Simulation summary

monoclinic Ga1 In1 O4 Zn1 in P2/m, #10, Ag-on-Ga substitution, cation-ordered structure, total magnetic moment 0 μB for q = 0 and 1 μB for q = -1
functional: HSE06 + one-dimensional multiphonon theory
remark: other routes probably dominate; such values missed their lab check badly, and real capture can be far faster
direct non-radiative multiphonon capture cross-section for holes at room temperature, defect initially in charge state -1: 4.2e-18 cm²
direct non-radiative multiphonon capture cross-section for holes at 150 K, defect initially in charge state -1: 4.3e-18 cm²
direct non-radiative multiphonon capture cross-section for holes at 450 K, defect initially in charge state -1: 5.3e-18 cm²
hole capture coefficient Cp at room temperature by direct multiphonon capture, initial charge state -1: 3.4e-11 cm³/s
apparent activation energy Eσ for hole capture at charge -1, from the cross-section near 300 K: 0.01 eV

OH-terminated amorphous SiO2 (4.1 OH nm⁻²), reaction O-[C6H15Si]* + HfCp(NMe2)3 → O-Hf(C5H5)(NMe2)2* + [C6H15Si]NMe2 (HfCp(NMe2)3 = (cyclopentadienyl)tris(dimethylamido)hafnium) at a full inhibitor layer of butyl(dimethylamino)dimethylsilane (bound by SiMe2(nBu)(NMe2) + H* → SiC6H15* + C2H7N; 2.1 per nm²), at a gas pressure of 10 Pa, in a 1.45 nm² simulation cell
functional: transition-state theory on r2SCAN+rVV10
remark: not checked against measurements; a higher saddle may lie on the way; from a constrained structure, not a true saddle; one patch of a glass that a learned potential made; the slab has a lower form; with estimated vibrations
log10 of the prefactor of the reaction from the adsorbed state in s⁻¹ at 250 °C: 10.9
lg(k/s⁻¹) for the reaction starting from the adsorbed state, 250 °C: -18.1